Calculated properties

Q: What does r²SCAN-D4//ωB97X-D3(BJ) give for the gas-phase dissociative ionization e⁻ + Si(OH)(OtBu) → Si(OH)⁺ + OtBu + 2 e⁻ (remark: not checked against measurements)?
A: The 0 K thermochemical threshold energy is 11.43 eV.

Q: What does B2GP-PLYP-D3(BJ)//ωB97X-D3(BJ) give for the dissociative (e,2e) reaction of gas-phase HfHF2 leading to neutral HfHF and the F⁺ ion (remark: not checked against measurements)?
A: The 0 K thermochemical threshold energy is 24.47 eV.

Task: estimate the CCSD(T)//ωB97X-D3(BJ) result for the gas-phase dissociative electron attachment e⁻ + GeBr3I → GeBr2I + Br⁻ (remark: not checked against measurements).
Answer: 0 K thermochemical threshold energy -0.24 eV

Task: estimate the r²SCAN-D4//ωB97X-D3(BJ) result for the gas-phase dissociative ionization e⁻ + SiCl3(NMe2) → SiCl3⁺ + NMe2 + 2 e⁻ (remark: not checked against measurements).
Answer: 0 K thermochemical threshold energy 11.75 eV

Q: What does r²SCAN-D4//ωB97X-D3(BJ) give for the formation of the GeF(OH)2⁺/F⁻ ion pair in electron collisions with free GeF2(OH)2 molecules (remark: not checked against measurements)?
A: The 0 K thermochemical threshold energy is 10.51 eV.

Task: estimate the ωB97M-V//ωB97X-D3(BJ) result for the formation of the SiBr2I⁺/Cl⁻ ion pair in electron collisions with free SiClBr2I molecules (remark: not checked against measurements).
Answer: 0 K thermochemical threshold energy 8.32 eV

Task: estimate the PBE0-D3(BJ)//ωB97X-D3(BJ) result for the gas-phase dissociative electron attachment e⁻ + CuCp(NH3) → Cu(NH3)⁻ + Cp (remark: not checked against measurements).
Answer: 0 K thermochemical threshold energy 2.74 eV

Task: estimate the B2GP-PLYP-D3(BJ)//ωB97X-D3(BJ) result for the gas-phase dissociative electron attachment e⁻ + GeHEt2 → GeEt2 + H⁻ (remark: not checked against measurements).
Answer: 0 K thermochemical threshold energy 1.77 eV

Task: estimate the ωB97M-V//ωB97X-D3(BJ) result for the gas-phase dissociative electron attachment e⁻ + SiCl3(NH3) → SiCl3⁻ + NH3 (remark: not checked against measurements).
Answer: 0 K thermochemical threshold energy -2.69 eV

Task: estimate the ωB97M-V//ωB97X-D3(BJ) result for the gas-phase dissociative ionization e⁻ + C2HCl3 → CCl2 + CHCl⁺ + 2 e⁻ (parent molecule: trichloroethylene).
Answer: 0 K thermochemical threshold energy 14.83 eV

Q: What does PBE0-D3(BJ)//ωB97X-D3(BJ) give for the gas-phase dissociative electron attachment e⁻ + Si(O)MeCl → Si(O)Me + Cl⁻ (remark: not checked against measurements)?
A: The 0 K thermochemical threshold energy is 0.99 eV.

Q: What does ωB97M-V//ωB97X-D3(BJ) give for the gas-phase ion-pair formation e⁻ + HtBu-amd → CH3C(NH)NC(CH3)3⁻ + tBu⁺ + e⁻ (parent molecule: N,N'-di-tert-butylacetamidine) (remark: not checked against measurements)?
A: The 0 K thermochemical threshold energy is 7.84 eV.